A neutral Ca vacancy in Rb2CaZn2Se4 (space group C2/m) (36-atom cell) was studied in DFT-r2SCAN, where its calculated widest gap near the Fermi level equals 2.146 eV and its calculated gap between filled and empty levels equals 0.000 eV.

The point defect As$_\text{S}$ in SSe$_3$TeZn$_5$ (space group R3m, no. 160) (on 1 of 4 sublattice sites) was studied in DSH (remark: doubtful), where its net spin moment of the cell equals 0.000 μB and its largest spin moment on one atom equals 0.000 μB.

Within HISS, the (110) surface of HfRuSb (space group F-43m) (8.8 Å film) is found to have a density of states within about 0.2 eV of the Fermi level of 0.640 states/eV per atom.

AuMg$_3$Zn$_8$ (space group R3m, no. 160) was studied in DFT-r2SCAN, where its formation energy equals -0.15 eV/atom.

A neutral Ta vacancy (next to 10 Ir and 2 Ta) in Ta3Ir5 (space group Cmmm) (32-atom cell, Ir-rich) was studied in DFT-PBEsol, where its formation energy equals 1.58 eV.

Within GW (G₀W₀@HSE06), BrClSr (space group P4/nmm, no. 129) is found to have a calculated widest gap near the Fermi level of 6.503 eV and a calculated gap between filled and empty levels of 6.503 eV.

Within DFT-r2SCAN, Cd2Zn4STe5 (space group Cm) is found to have a volume of 29.0 Å³/atom.

Ir substituting for Mo in 2H-MoTe2 (space group P63/mmc) (1 in 8) was studied in rev-vdW-DF2, where its substitution energy equals 1.57 eV.